Simulation summary

## Ba3CeRe2N8 (space group P-3m1)
r²SCAN results
formation energy: -1.05 eV/atom

## AlY2Zn2 (space group Cmmm)
r²SCAN results
formation energy: -0.43 eV/atom

## La4MgGa3 (space group P4/mmm)
r²SCAN results
formation energy: -0.49 eV/atom

## CaPtZn4 (space group F-43m)
r²SCAN results
formation energy: -0.46 eV/atom

## ScSn4Ti6 (space group R-3m)
r²SCAN results
formation energy: -0.46 eV/atom

## AlNa4O8V3 (space group C2/m)
r2SCAN+U results
formation energy: -2.46 eV/atom

## Cu2F6Y (space group C2/m)
r2SCAN+U results
formation energy: -2.81 eV/atom

## La2IrCl (space group R-3m)
r2SCAN+rVV10 results
formation energy: -1.52 eV/atom